crystal; symmetry; system; measured; theory; remark; result
NaCl-type SnSb; -; -; -; DFT-PBE; -; "average electron speed at the Fermi level 12.66 10⁵ m/s; G_VRH 26.52 GPa; E_VRH 67.51 GPa; elastic constant C11 117.0 GPa; elastic constant C12 15.71 GPa; elastic constant C44 16.67 GPa"
L12 Pt3Zn; -; -; -; AM05; doubtful; average electron speed at the Fermi level 4.075 10⁵ m/s
Ni3Si; Pm-3m; -; -; rSCAN; -; average electron speed at the Fermi level 1.702 10⁵ m/s
Zn2BiBr; #160; -; -; PBE+D3(BJ); doubtful; average electron speed at the Fermi level 3.545 10⁵ m/s
S; #221; -; "S (Fddd): Young's modulus = 19.5 GPa; S (amorphous, glassy): Poisson's ratio = 0.379 (273 K); S (orthorhombic, Fddd): shear modulus = 5.3 GPa (single crystal, 298 K, isotropic aggregate value)"; DFT (LDA); doubtful; "average electron speed at the Fermi level 15.07 10⁵ m/s; G_VRH 19.43 GPa; E_VRH 54.83 GPa; elastic constant C11 156.7 GPa; elastic constant C12 74.81 GPa; Hill-averaged Poisson ratio 0.410"
NaCl-type CeO; -; ε_biax = -1.5% in the (111) plane, all other strains zero; -; PBE+SOC; -; average electron speed at the Fermi level 1.712 10⁵ m/s
ordered Sn0.5Ge0.5; #12; -; -; DFT-PBEsol; doubtful; average electron speed at the Fermi level 9.051 10⁵ m/s
AgInOSe; #25; 2 GPa; -; DFT (LDA); doubtful; average electron speed at the Fermi level 6.491 10⁵ m/s